DFT results

compound	space group	system	functional	E_f(H_i⁺) at the VBM (DD-RSH-CAM, relative to H2 gas) [eV]
cadmium metaarsenate (CdAs2O6)	P63/mcm	H in an interstitial position	the study of a defect in DD-RSH-CAM (with r2SCAN+rVV10's lattice and size correction)	-3.77
AlSbO4	P-421m	interstitial H	the study of a defect in DD-RSH-CAM (with r2SCAN+rVV10's lattice and size correction)	-3.26
Na3Cd2SbO6	Fddd	H in an interstitial position	the study of a defect in DD-RSH-CAM (with r2SCAN's lattice and size correction)	-2.42
Cd2RuCl6	C2/m	interstitial H	the study of a defect in DD-RSH-CAM (with r2SCAN+rVV10's lattice and size correction)	0.44
InAlO3	Pnma	interstitial H	the study of a defect in DD-RSH-CAM (with r2SCAN's lattice and size correction)	-3.84
Al4Ge9SiO26	P1	interstitial H	the study of a defect in DD-RSH-CAM (with r2SCAN+rVV10's lattice and size correction)	-3.50